Calculated properties

tetragonal GaCr2Ta (No. 123) | PBEsol | energy of formation 0.01 eV/atom
trigonal PbGe14Si (No. 156) | optB88-vdW | density of states within about 0.4 eV of the Fermi level 0.115 states/eV per atom
monoclinic YInSe2 (No. 15) | PBEsol (remark: doubtful: it relaxed to a cell whose proportions differ from the given one's by over 8%) | volume 24.5 Å³/atom
tetragonal Zn2Fe2LaC (No. 123) | r²SCAN+SOC | net moment 0.68 μB/atom
orthorhombic PtZr3 (No. 63) | PBEsol | bulk modulus 120 GPa
orthorhombic Be3MgS3Se (No. 25) | r²SCAN | energy of formation -1.21 eV/atom
monoclinic Li5HF4 (No. 12) | PET-MAD-S 1.6 (machine-learned potential) | energy of formation -2.65 eV/atom
orthorhombic Pt2GeSn (No. 51) | r²SCAN | density of states within about 0.4 eV of the Fermi level 0.375 states/eV per atom | energy relative to the Pmmn order 50.17 meV/atom
monoclinic BiNbO4 (bismuth orthoniobate) (No. 13) | r²SCAN | energy of formation -2.34 eV/atom
monoclinic TaLaMg2O6 (No. 12) | MACE-MPA-0 (machine-learned potential) | volume 13.9 Å³/atom
monoclinic SnZn3Si2O8 (No. 12) | r²SCAN | reflectance at 589 nm 12.64 % | refractive index at 589 nm 2.104 | extinction coefficient at 589 nm 0.000 | refractive index at 193 nm 1.899 | extinction coefficient at 193 nm 0.575
Cu3ZnAl2 (Immm) | r²SCAN | volume 12.7 Å³/atom
chalcopyrite AgAlS2 (I-42d) | OFR2 | computed band gap 2.07 eV; vs observed: band gap 3.13 eV (chalcopyrite)
rhombohedral AlW6Ta (No. 166) | PET-OMat-S (machine-learned potential) | bulk modulus 254 GPa
wolframite indium orthotantalate, ε_biax = +0.5% in the (001) plane | r²SCAN | hole mass (harmonic mean over directions) 2.006 m_e | energy relative to the unstrained cell 0.505 meV/atom | mean in-plane stress, positive in tension 1.494 GPa
Pb2CdSnS4 (R3m) | r²SCAN (remark: doubtful) | mean electron mass 0.20 m_e